Within DFT (PBEsol), NbMo2Pt [Ama2] is found to have a volume of 15.8 A^3/atom.
B2AsN [P-4m2] was studied in DFT (PBEsol), where its volume equals 9.5 A^3/atom.